Computed values

DFT-r2SCAN gives Zr2MnRu (Fm-3m) an average Bader volume of Zr of 14.7 Å3, an average Bader volume of Mn of 17.2 Å3 and an average Bader volume of Ru of 24.7 Å3. r²SCAN+rVV10 predicts that C₂₆H₁₆CuN₄O₄ (P-1) has an average Bader volume of N of 18.3 Å3, an average Bader volume of H of 6.0 Å3, an average Bader volume of Cu of 11.4 Å3, an average Bader volume of C of 10.1 Å3 and an average Bader volume of O of 16.0 Å3. DFT-r2SCAN gives half-Heusler ScNiBi (F-43m) an average Bader volume of Sc of 11.8 Å3, an average Bader volume of Ni of 17.6 Å3 and an average Bader volume of Bi of 30.5 Å3. DFT-r2SCAN predicts that F₅RuTl (C2/c) has an average Bader volume of Tl of 28.5 Å3, an average Bader volume of Ru of 10.7 Å3 and an average Bader volume of F of 14.9 Å3.